Simulation summary

α-cristobalite SiO2(101) with 4.9 single silanols per nm², band of the O-H stretch of weakly hydrogen-bonded OH bonded to Si (one mode per cell) at the reacting site after the step O-HfCl3* + H2S → O-HfCl2(SH)* + HCl (earlier: HfCl4 binds at O-H and loses Cl as HCl), 1.6 nm² cell
functional: DFT-PBEsol
remark: not checked against measurements; the product may have lower forms
IR intensity per cell with the field normal to the surface: 260 km/mol

clean (2 × 1) Si(001) surface, band of the antisymmetric Si-H stretch of SiH2 bonded to C and Ge (one mode per cell) at the reacting site after the step SiH3CH3(g) → SiH2CH3* + H* (at neighbouring atoms of two dimers in one row (bare Ge and bare Ge)), in-plane cell area of 2.4 nm²
functional: rev-vdW-DF2
remark: not checked against measurements; the product may have lower forms
IR intensity per cell with the field normal to the surface: 4.0 km/mol